{"formula": "hexagonal gallium(III) nitride", "case": "P_N–P_N complex, charge +1, spin 1/2, about Cs symmetry, nucleus: Ga with 3 N at 1.92 to 1.93 Å and 1 P at 2.23 Å, 2.23 Å from the atom with the most spin, mean of 2 alike", "xc": "r²SCAN on HSE06 geometries", "remark": "this charge is never the stable one", "nuclear quadrupole coupling constant (NQCC) of gallium-69 [MHz]": 8.60, "spin-up minus spin-down electron count in the atom's Voronoi cell [electrons]": 0.000}